First-principles data

r²SCAN ΔSCF run on ordered Hf0.5Zr0.5O2 (Pc, monoclinic), O vacancy defect, polar orthorhombic phase, Hf and Zr in alternate (001) planes, charge -2, on the O site with 2 Hf at 2.13 to 2.25 Å and 2 Zr at 2.13 to 2.26 Å, atom: Zr with 6 O at 2.09 to 2.51 Å, 2.0 Å from the defect (remark: such values missed their lab check, which had only other elements; less sure, as charge may have moved towards the hole) finished: core-level Zr 3d binding-energy shift (relative to the perfect crystal) = -2.69 eV, final-state (screening) part of the Zr 3d shift (relative to the perfect crystal) = -1.02 eV
r²SCAN run on amorphous In-Ga-Zn-O (In:Ga:Zn = 4:2:3), O atom (bonded to 2 Ga and 1 Zn; to 2 Ga and 2 Zn without the defect; 2.44 Å from the defect) at an O vacancy holding one H (charge -1; as H on metal; the missing O was bonded to 1 In, 1 Ga and 2 Zn; nearest metals Zn at 1.6 Å, In at 2.0 Å, In at 2.2 Å, Zn at 2.3 Å and Ga at 3.0 Å) (remark: not checked against measurements; a learned potential made the glass; it may ionize in a larger cell; metals trap two of the electrons, and in HSE06 such forms are almost never as stable as charge +1; without the cell's charged background, about 0.2 eV higher per unit of positive charge; with the core hole its sign may differ) finished: initial-state O 1s binding-energy shift (relative to its element's mean in the defect-free film) = 0.23 eV, initial-state O 1s binding-energy shift (relative to the same atom without the defect) = -0.56 eV
scalar-relativistic MP2 run on free pair of neutral potassium and iodine atoms, head-on approach along the lowest potential curve found, at the stated c.m. energy (remark: not checked against measurements) finished: distance of closest approach (at 1 eV) = 2.152 Å, distance of closest approach (at 3 eV) = 2.048 Å, distance of closest approach (at 10 eV) = 1.820 Å, distance of closest approach (at 30 eV) = 1.510 Å, distance of closest approach (at 100 eV) = 1.172 Å, distance of closest approach (at 300 eV) = 0.871 Å
PBEsol run on Be-doped wurtzite ZnO with Be on 25% of cation sites, (0001) thin film under -1% biaxial strain, one quasirandom Zn36Be12O48 supercell, monodomain state (remark: not checked against measurements) finished: piezoelectric constant e33 = 0.87 C/m², piezoelectric constant e31 = -0.67 C/m², piezoelectric constant e15 = -0.47 C/m², piezoelectric constant e31,f of a clamped film = -1.05 C/m²
PBEsol run on NiSi (nickel monosilicide) (Pnma, orthorhombic), randomly located nickel vacancy defects (V_Ni), 3.1 defects per 100 lattice sites, i.e. 6% of the Ni sublattice finished: density of states at the Fermi level = 0.27 states/(eV atom)
LAK + a wind-force scattering model run on Al (aluminium) (Fm-3m, cubic), hop of a single Ga impurity into an adjacent Al vacancy, d = 2.83 Å, Δ(x, y, z) = (0, 0.5, 0.5) in fractional coordinates (remark: the same calculation in r2SCAN missed its lab check) finished: electron-wind coefficient K, the wind's effective charge times the resistivity (negative if pushed along the electron flow) (current along the jump) = -128 μΩ cm
r²SCAN+rVV10 run on F_Se in free-standing monolayer 2H-MoSe2 (remark: a lower bound, as the guest's own compounds aren't counted; not checked against measurements) finished: formation energy when neutral (Mo-rich, with F from F2 gas) = -1.89 eV, formation energy when neutral (Se-rich, with F from F2 gas) = -0.86 eV
LAK on r²SCAN geometries run on amorphous In-Ga-Zn-O (In:Ga:Zn = 3:1:2), O atom (bonded to 3 In and 1 Ga at 1.83 to 2.23 Å), pristine, quenched model 3 (remark: such values missed their lab check; a learned potential made the glass) finished: quadrupole coupling C_Q of ¹⁷O = 2.08 MHz
r²SCAN+rVV10 run on Ru/o-Hf0.5Zr0.5O2/Ru stack in short circuit ((111)-oriented Pca2_1 film, (0001)-oriented metal), 6 cation planes thick, ordered alloy, hcp Ru strained to fit the film, abrupt single-domain model, polarization counted from cubic fluorite, with 1 O added for each outermost cation at its top interface, polarized away from the top interface, at the interface that the polarization points toward (remark: not checked against measurements) finished: distance from the film's outermost cations to the electrode's first plane = 2.84 Å, buckling of the electrode's first plane = 0.16 Å, Bader charge of the nearer half of the electrode = -0.50 e/nm², mean Bader charge of the film's outermost O = -1.27 e, greatest height of the film's O beyond its outermost cations = 0.82 Å
LAK on r²SCAN geometries run on amorphous Ga2O3 (a-Ga2O3), Ga atom (bonded to 5 O; 3.22 Å from the defect) at an O vacancy (charge +2; the missing O was bonded to 3 Ga; nearest metals Ga at 2.6 Å, Ga at 2.8 Å, Ga at 2.8 Å, Ga at 3.0 Å and Ga at 3.2 Å) (remark: such values missed their lab check; a learned potential made the glass) finished: quadrupole coupling C_Q of ⁷¹Ga = -7.7 MHz
PBE0-D3(BJ) run on gaseous MnF finished: Mn-F distance (centre to ligand) = 1.830 Å, intrinsic atomic orbital charge on the central Mn = 0.81 e, Bader charge on the central Mn = 0.78 e
HSE06 run on C (carbon) (Fd-3m, cubic), vacancy, total magnetic moment 3 μB for q = -1 and 2 μB for q = -2 finished: mass-weighted displacement ΔQ between the charge states (-1/-2) = 0.35 amu^½ Å, largest displacement of an atom between the charge states (-1/-2) = 0.03 Å
ωB97M-V/SMD//B3LYP-D4 run on the intermediate in the aqueous cleavage of the Si-O bond of SiH(SiH3)2-OH (a cluster model of silicon) by HF, 3 further explicit waters, etchant at 1 mol/L, associative path; at this point: adduct finished: Si-O Wiberg bond order (bond to the leaving group) = 0.42, intrinsic atomic orbital charge on the central Si = 0.77 e, intrinsic atomic orbital charge on the leaving O = -0.85 e, Si-F Wiberg bond order (new bond) = 0.41
B3LYP-D4/C-PCM run on second intermediate in the aqueous cleavage of the Ge-Si bond of Ge(SiH3)(OH)2-SiH3 (a cluster model of SiGe) by water (helped by NH3), 3 further explicit waters, etchant at 1 mol/L, associative path; at this point: with the bond broken and a new group on the center finished: Ge-Si distance (bond to the leaving group) = 4.179 Å
r²SCAN+rVV10 run on B-doped wurtzite GaN with B on 4.17% of cation sites, (0001) film, biaxial strain ε = +1%, one quasi-random cation arrangement in a Ga46B2N48 cell (remark: not checked against measurements) finished: longitudinal sound speed along c at open circuit = 8.16 km/s
r²SCAN+rVV10 run on methylated amorphous SiO2 (a model of SiOCH), with 2.8 Si-CH3 and 1.4 OH per nm², reaction O-H* + Ir(acac)3 → O-Ir(acac)2* + Hacac (Ir(acac)3 = tris(acetylacetonato)iridium) at a full inhibitor layer of (dimethylamino)trimethylsilane (bound by SiMe3(NMe2) + H* → SiC3H9* + C2H7N; 0.7 per nm²), 1.45 nm² cell (remark: one patch of a glass that a learned potential made; the slab may have a lower form) finished: Bader charge of the reacting H atom at the transition state = 0.67 e, Bader charge of the reacting Ir atom at the transition state = 1.63 e